Simulation summary

Calculations on CaGe2 (P-3m1, no. 164) with hybrid DFT (HSE06) yield a DOS within ~0.4 eV of EF of 0.168 states/eV per atom.
With DFT-PBEsol, we obtain for the point defect P_C (next to 4 Hf and 2 Zr) in Zr2HfC3 (I4/mmm, no. 139) (site fraction 1/15) a DOS within ~0.4 eV of EF of 0.171 states/eV per atom.
With rVV10, we obtain for AgY2Mg (Fm-3m, no. 225) a DOS within ~0.4 eV of EF of 1.093 states/eV per atom.
Calculations on a neutral Cr vacancy (site 1 of 2) in Ta4Cr2C3 (P3m1) (36-atom cell) with DFT (r2SCAN) yield a DOS within ~0.4 eV of EF of 0.432 states/eV per atom.
Calculations on the point defect Co_Nb in Cr3Si-type Nb3Si (site fraction 1/24) with SCAN+rVV10 yield a DOS within ~0.4 eV of EF of 0.874 states/eV per atom.
Calculations on PtRh4Hf3 (P4/mmm, no. 123) with DFT (r2SCAN) yield a DOS within ~0.4 eV of EF of 0.373 states/eV per atom.
With DFT (r2SCAN), we obtain for the point defect C_N in GaZr3N (Cmcm, no. 63) (site fraction 1/6) a DOS within ~0.4 eV of EF of 0.557 states/eV per atom.
With DFT-PBEsol, we obtain for Mo12NbTaTi2 (I4/mmm, no. 139) a DOS within ~0.4 eV of EF of 0.630 states/eV per atom and an energy relative to the composition-weighted average of TiNbMo6 and TiTaMo6 in their P4/mmm forms of -0.153 meV per atom.